{"compound": "interstitially dissolved O in the subsurface region of TiSi(210) terminated by Si and Ti", "system": "axes b < c < a, 1.0 O atoms/nm², most stable site 2.15 to 4.3 Å deep", "method": "rev-vdW-DF2", "O height above the topmost atoms of the clean surface [Å]": -4.05, "nearest O–Ti separation [Å]": 1.97, "nearest O–Si separation [Å]": 2.36, "Bader charge of the oxygen atom [e]": -1.30}